Computed values

Crystal; Space group; System; Functional; Remark; E_surf [J m-2]
InGaN2; Pmn21; (100) surface, 6.8 Å film; PET-OMat-S+D3(BJ) (machine-learned potential); -; 1.6
HfSiO4; Cmmm; (010) surface, 13.0 Å film; PET-OMAD-S (machine-learned potential); -; 1.3
Li2CuO2 (lithium copper oxide); Immm; (010) facet, 3.7 Å thin film; PBE; -; 0.6
zinc-blende BP; -; (110) facet, 11.3 Å thin film; PBE; -; 2.0
SrHBr; P4/nmm; (100) facet, 10.5 Å thin film; PBEsol; -; 0.5
CsCl-type RuAl; -; (110) facet, 8.5 Å thin film; PET-OMat-S (machine-learned potential); -; 2.1
Al2NP; P3m1; (11-20) facet, 5.2 Å thin film; PET-OMat-S (machine-learned potential); -; 0.7
rock-salt LaTe; Fm-3m; (110) surface, 6.8 Å film; SevenNet-l3i5 (machine-learned potential); -; 0.6
TiTaGe2Si2; C2; (100) facet, 4.3 Å thin film; r2SCAN; -; 1.4
ZrTi3O8 (zirconium titanium oxide); Cmmm; (100) facet, 9.7 Å thin film; PBE; doubtful: it includes the strain energy of another functional's geometry; 0.8
Zn6SeTe5; C2; (100) facet, 6.4 Å thin film; SevenNet-0+D3(BJ) (machine-learned potential); -; 0.4
Mg3Zn2O5; Immm; (001) surface, 22.5 Å film; rigid-ion Morse (force field); -; 2.0
NbW2CN2; C2; (100) facet, 6.1 Å thin film; PBE; doubtful: it includes the strain energy of another functional's geometry; 3.0
GeC; R-3m; (11-20) facet, 6.5 Å thin film; LDA; doubtful: it includes the strain energy of another functional's geometry; 1.9
GaAlO3 (gallium aluminum oxide); R-3; (11-20) facet, 7.3 Å thin film; PW91; doubtful: it includes the strain energy of another functional's geometry; 1.8
CrB-type SrSi; Cmcm; (100) surface, 9.6 Å film; PET-OMat-S (machine-learned potential); -; 0.7
PtSn4 intermetallic; Ccce; (001) facet, 12.8 Å thin film; SevenNet-0 (machine-learned potential); -; 0.3
C54 TiGe2; -; (010) facet, 10.7 Å thin film; PBE; doubtful: it includes the strain energy of another functional's geometry; 1.3
fluorite-type CoSi2; Fm-3m; (110) facet, 5.6 Å thin film; PBEsol; -; 2.0
Bi2O2Te; I4/mmm; (101) facet, 3.8 Å thin film; PBEsol; doubtful: it includes the strain energy of another functional's geometry; 0.4
Y2Sc2InN5; I4/mmm; (110) surface, 7.1 Å film; LDA; doubtful: it includes the strain energy of another functional's geometry; 1.2
tetragonal WSi2; I4/mmm; (110) facet, 9.1 Å thin film; PET-OMat-S (machine-learned potential); -; 2.1
Si9C; R3m; (11-20) facet, 5.5 Å thin film; r2SCAN; doubtful: it includes the strain energy of another functional's geometry; 1.3
Si2GeN4; P21/m; (010) facet, 4.4 Å thin film; revPBE+D3(BJ); doubtful: it includes the strain energy of another functional's geometry; 2.9